First-principles data

| formula | space group | case | method | remark | result |
|---|---|---|---|---|---|
| ordered PtSe1.5Te0.5 | P3m1 | - | r²SCAN+D3(BJ) | without LO-TO splitting | highest Γ-point phonon frequency 222 1/cm |
| Ge1 Rb2 Se4 Zn1 | I-42m | -3% biaxial strain in the (100) plane | r²SCAN | - | lattice parameter c 6.424 Å; mass per unit volume 4.755 g/cc; mean nearest-neighbour distance 2.598 Å; smallest first-neighbour distance of zinc 2.487 Å; longest Zn bond length in the first coordination shell 2.487 Å; strain perpendicular to the (100) plane 1.797 % |